First-principles data

compound & symmetry & case & method & remark & result \\
\hline
MgCa2BaSi2O8 & P-3, #147 & K dopant on a Ba site (K(Ba)) & r2SCAN with HSE06 band edges & further charges may be stable & acceptor ionization energy (0/−) 1.43 eV; (0/−) defect level below the bottom of the conduction band 5.51 eV \\
Sr2CN2Cl2 & C2/m, #12 & O dopant on a N site (O(N)) & r2SCAN with HSE06 band edges & further charges may be stable & (+/0) defect level above the top of the valence band 3.69 eV; donor ionization energy (+/0) 1.77 eV; acceptor ionization energy (0/−) 3.69 eV; (0/−) defect level below the bottom of the conduction band 1.77 eV \\
dolomite (CaMgC2O6) & - & Cl dopant on an O site (Cl(O)) & r2SCAN with HSE06 band edges & - & (+/0) defect level above the top of the valence band 4.28 eV; donor ionization energy (+/0) 2.93 eV; acceptor ionization energy (0/−) 4.58 eV; (0/−) defect level below the bottom of the conduction band 2.63 eV \\
Ca5BaTe6 & C2/m, #12 & interstitial Te (Te(i)) & r2SCAN+rVV10 with HSE06 band edges & - & (+/0) defect level above the top of the valence band 0.19 eV; donor ionization energy (+/0) 2.07 eV \\
Zr3Y4O12 & P-1, #2 & H interstitial (H(i)) & r2SCAN with HSE06 band edges & further charges may be stable & (+/−) defect level above the top of the valence band 3.52 eV; (+/−) defect level below the bottom of the conduction band 2.31 eV \\
InSiSe3 & C2/m & Cl on Se's site, site 4i at 0.31 0 0.39 & DD-RSH-CAM & - & (+/−) defect level above the top of the valence band 1.31 eV; (+/−) defect level below the bottom of the conduction band 0.13 eV \\
GaBaF5 & P2_12_12_1, #19 & Zn dopant on a Ga site (Zn(Ga)) & HSE06 & further charges may be stable & acceptor ionization energy (0/−) 1.86 eV; (0/−) defect level below the bottom of the conduction band 6.68 eV \\
ferroelectric orthorhombic HfO2 & - & complex of a Ta dopant on a Hf site and an Y dopant on a Hf site (Ta(Hf)–Y(Hf)) & HSE06 & some electrons of Ta_Hf–Y_Hf(-3) may be the host's own; some electrons of Ta_Hf–Y_Hf(-4) may be the host's own & (3−/4−) defect level above the top of the valence band 5.50 eV; (3−/4−) defect level below the bottom of the conduction band 0.58 eV \\
Ca2BaSi3O9 & P-1, #2 & N dopant on an O site (N(O)), crystallographic site 2i, (x, y, z) = (0.14, 0.86, 0.35) & r2SCAN with HSE06 band edges & - & acceptor ionization energy (0/−) 2.11 eV; (0/−) defect level below the bottom of the conduction band 4.40 eV \\
alpha-V2Mg2O7 & - & Mg-on-vanadium antisite defect (Mg(V)), 4e (0.36, 0.74, 0.03) & HSE06 & further charges may be stable & (2+/+) defect level above the top of the valence band 1.56 eV; (2+/+) defect level below the bottom of the conduction band 3.23 eV; (+/0) defect level above the top of the valence band 3.10 eV; donor ionization energy (+/0) 1.68 eV; acceptor ionization energy (0/−) 3.22 eV; (0/−) defect level below the bottom of the conduction band 1.56 eV \\
beta-Ga2O3 & C2/m, #12 & complex of a C dopant on an O site and the O vacancy (C(O)–V(O)) & PBE0 & the host may rearrange around C_O–v_O(+4) & (4+/2+) defect level above the top of the valence band 2.07 eV \\
SnCdAsP & I2_12_12_1, #24 & Sb dopant on a Sn site (Sb(Sn)) & DD-RSH-CAM & - & (+/0) defect level above the top of the valence band 0.78 eV; donor ionization energy (+/0) 0.00 eV \\